Simulation summary

tetragonal MoFePt₂ in #123 by LDA → magnetic moment 0.8 μB/atom
monoclinic MnFeCo₂Si₂ in #14, 2 + 2 superlattice by HSE06 (remark: doubtful: the cell isn't fully relaxed) → magnetic moment 1.3 μB/atom